Compound & Symmetry & System & Functional & Remark & Calculated E$_{gap}$ [eV] & measured \\
\hline
Ru$_7$Co & Pmmm, no. 47 & +2.4% (001) biaxial strain, out-of-plane dimension fixed & DFT-PBE & - & 0.00 & - \\
Ge2SnSiO8 & Immm & - & DFT-PBEsol & - & 1.93 & - \\
Si$_5$C$_3$Ge$_2$ & Cm, no. 8 & +3.6% strain along [001], no Poisson relaxation & GFN1-xTB (tight binding) & doubtful: this method may have relaxed the cell to another structure than the given one & 0.00 & - \\
Ag2TaNbO6 & R3 & - & DFT (LDA) & - & 1.84 & - \\
InGaAlP$_3$ & P3m1, no. 156 & - & GW (G0W0@PBE) & - & 1.64 & - \\
PbSi$_5$C$_3$Ge$_3$ & P3m1, no. 156 & +2.25% strain along [1$\bar{1}$00], no Poisson relaxation & GFN1-xTB (tight binding) & - & 0.00 & - \\
Co$_2$Cu$_2$Al & Imm2, no. 44 & -0.5% uniaxial deformation along [100] & DFT-PBEsol & - & 0.00 & - \\
ZnTe & - & under biaxial strain of -0.8% in the (001) plane & DFT-PBEsol & - & 1.25 & unstrained ZnTe (F-43m): band gap = 2.26 eV (bulk) \\